First-principles data

CaLaAuZn (space group F-43m) / PET-OMAD-S (machine-learned potential) / B<sub>0</sub>: 57 GPa
Co<sub>2</sub>Pd<sub>3</sub>Ni<sub>3</sub> (space group Pmmm) / HISS (remark: doubtful: the cell isn't fully relaxed) / magnetization M: 1.05 Bohr magnetons per atom
ScMn2Al5 (space group I4/mmm), -0.8% biaxial strain in the (001) plane / PBEsol / atomic volume: 14.7 Å^3/atom
Ca<sub>2</sub>Al<sub>3</sub>Ga<sub>5</sub> (space group Amm2), +1% biaxial strain in the (010) plane / BLYP / electronic DOS in a window of about ±0.2 eV centered on the Fermi energy: 0.226 states/eV per atom
Ag<sub>3</sub>AsSe<sub>4</sub> (space group P-43m) / HSE06 / calculated E<sub>gap</sub>: 0.00 eV
InAlNSb (space group P3m1) / PBEsol / electronic DOS in a window of about ±0.2 eV centered on the Fermi energy: 0.298 states/eV per atom
NbFe<sub>6</sub>Ir (space group P4/mmm) / r2SCAN / electronic DOS in a window of about ±0.2 eV centered on the Fermi energy: 0.444 states/eV per atom / electron spin polarization in an energy window around E<sub>F</sub>: 8.18 % / maximum site-projected spin moment: 2.852 μ_B
TiPdGeSi (space group Pmn2<sub>1</sub>) / optPBE-vdW / ΔH<sub>f</sub>: -0.36 eV per atom